bare (101) surface of anatase TiO2, ordered monolayer of the phosphonic acid C8H19O3P (R-PO(OH)2 → RPO3H* + H*, R = octyl, H* on a surface anion) by r2SCAN+rVV10 on rev-vdW-DF2 geometries (remark: not checked against measurements; a small difference, which magnifies errors) => reaction energy ΔEr per molecule inserted into the monolayer (from 2.58 to 3.45 molecules/nm², negative if downhill) -2.6 eV